Simulation summary

Crystal  Space group  Method  Magnitude of C_Q(Ga) [MHz]  Ga NQR frequency ν_NQR (highest line) [MHz]
Ba2Ni5Ga4  Fmmm  DFT-r2SCAN  28.8  14.7